First-principles data

Q: What does transition-state theory on HSE06-D3(BJ)//r²SCAN+rVV10 with a CCSD(T) cluster correction give for the reaction O-Sn(NMe2)3* + H2S → O-Sn(NMe2)2(SH)* + HNMe2 (co-reactant's ligand exchange; following O-H* + Sn(NMe2)4 → O-Sn(NMe2)3* + HNMe2; the grafted Sn is bonded to one O of the surface) on α-cristobalite SiO2(101) with 4.9 single silanols per nm² (1.63 nm² cell) (remark: r2SCAN+rVV10 missed its lab check on barriers)?
A: The log10 reaction rate (s⁻¹ per free site, from the gas, 1 Torr, 100 °C) is 2.9, the log10 reaction rate (s⁻¹ per free site, from the gas, 1 Torr, 200 °C) is 2.5, the log10 reaction rate (s⁻¹ per free site, from the gas, 1 Torr, 300 °C) is 2.3 and the log10 reaction rate (s⁻¹ per free site, from the gas, 1 Torr, 400 °C) is 2.2.